With r²SCAN shifted to the HSE06 gap, we obtain for Li2HgAlF8 (Cmmm, No. 65) a long-wavelength index of refraction of 2.07, an optical dielectric constant of 4.30, a double refraction at long wavelengths of 1.058, a birefringence (λ = 589 nm) of 0.783, a photon energy hν at the 1 per micron onset of direct absorption of 1.91 eV and a calculated onset energy in excess of the band gap Eg of 0.04 eV.

Calculations on Cs2NpO2S2 (C2/m, No. 12) with r²SCAN+rVV10 shifted to the HSE06 gap yield a long-wavelength index of refraction of 2.12, an optical dielectric constant of 4.48, a refractive index at a wavelength of 589 nm of 2.35, a double refraction at long wavelengths of 0.351, a birefringence (λ = 589 nm) of 0.703 and a photon energy hν at the 1 per micron onset of direct absorption of 2.45 eV.

With r²SCAN shifted to the HSE06 gap, we obtain for CaAg2TiS4 (I-42m, No. 121) a long-wavelength index of refraction of 2.47, an optical dielectric constant of 6.09, a refractive index at a wavelength of 589 nm of 2.75, a double refraction at long wavelengths of 0.050, a birefringence (λ = 589 nm) of 0.118 and a photon energy hν at the 1 per micron onset of direct absorption of 2.55 eV.

Calculations on C18H10Cl2N2O (P-1) with r²SCAN+rVV10 shifted to the HSE06 gap yield a long-wavelength index of refraction of 1.81, an optical dielectric constant of 3.27, a refractive index at a wavelength of 589 nm of 1.86, a double refraction at long wavelengths of 0.225, a birefringence (λ = 589 nm) of 0.244 and a constringence of 20.

Calculations on HoBi(AsO4)2 (I-4m2) with r²SCAN shifted to the HSE06 gap yield a long-wavelength index of refraction of 1.94, an optical dielectric constant of 3.75, a refractive index at a wavelength of 589 nm of 1.97, a double refraction at long wavelengths of 0.077, a birefringence (λ = 589 nm) of 0.075 and a constringence of 34.

With r²SCAN shifted to the HSE06 gap, we obtain for Y3BeCrS7 (P63) a long-wavelength index of refraction of 2.61, an optical dielectric constant of 6.81, a refractive index at a wavelength of 589 nm of 2.89, a double refraction at long wavelengths of 0.062, a birefringence (λ = 589 nm) of 0.153 and a photon energy hν at the 1 per micron onset of direct absorption of 2.17 eV.

With r²SCAN+rVV10 shifted to the HSE06 gap, we obtain for CoSc6Br10 (P-1, No. 2) a long-wavelength index of refraction of 2.50, an optical dielectric constant of 6.26, a refractive index at a wavelength of 589 nm of 2.68, a double refraction at long wavelengths of 0.085, a birefringence (λ = 589 nm) of 0.314 and a photon energy hν at the 1 per micron onset of direct absorption of 1.01 eV.

Calculations on Pm6WO12 (R-3, No. 148) with r²SCAN shifted to the HSE06 gap yield a long-wavelength index of refraction of 2.04, an optical dielectric constant of 4.17, a refractive index at a wavelength of 589 nm of 2.09, a double refraction at long wavelengths of 0.040, a birefringence (λ = 589 nm) of 0.042 and a constringence of 30.

Calculations on Cs4HfS4 (I-42m, No. 121) with r²SCAN+rVV10 shifted to the HSE06 gap yield a long-wavelength index of refraction of 1.91, an optical dielectric constant of 3.66, a refractive index at a wavelength of 589 nm of 1.98, a double refraction at long wavelengths of 0.010, a birefringence (λ = 589 nm) of 0.010 and a constringence of 19.

With r²SCAN+rVV10 shifted to the HSE06 gap, we obtain for CsInBrCl (R3m, No. 160) a long-wavelength index of refraction of 1.90, an optical dielectric constant of 3.62, a refractive index at a wavelength of 589 nm of 1.98, a double refraction at long wavelengths of 0.027, a birefringence (λ = 589 nm) of 0.034 and a constringence of 17.

With r²SCAN shifted to the HSE06 gap, we obtain for Li4RhO4 (P-1, No. 2) a long-wavelength index of refraction of 2.26, an optical dielectric constant of 5.10, a refractive index at a wavelength of 589 nm of 2.28, a double refraction at long wavelengths of 0.764, a birefringence (λ = 589 nm) of 0.761 and a photon energy hν at the 1 per micron onset of direct absorption of 1.79 eV.

Calculations on Li3BaFeN3 (R-3, No. 148) with r²SCAN shifted to the HSE06 gap yield a long-wavelength index of refraction of 2.42, an optical dielectric constant of 5.83, a refractive index at a wavelength of 589 nm of 2.64, a double refraction at long wavelengths of 0.338, a birefringence (λ = 589 nm) of 0.411 and a photon energy hν at the 1 per micron onset of direct absorption of 2.48 eV.